DFT results

crystal	symmetry	method	average QTAIM atomic volume of Ti [Å3]	average QTAIM atomic volume of Ga [Å3]	average QTAIM atomic volume of Al [Å3]
orthorhombic TiGaAl	Cmcm, no. 63	r²SCAN	11.7	19.2	16.6